According to r²SCAN+rVV10, a Co atom (bonded to 5 C and Co; one of 2 alike) of intact adsorbed dicobalt hexacarbonyl tert-butylacetylene on pristine monoclinic HfO$_{2}$($\bar{1}$11) (adsorbate coverage of 0.76 per nm²) (remark: at best metastable, as a reacted form is lower) has a minimum Co–C bond length of 1.72 Å, a max. Co-C bond distance of 1.93 Å, a Co–Co bond length of 2.47 Å and a z − z(top heavy atom of the adsorbate-free surface) of 2.7 Å.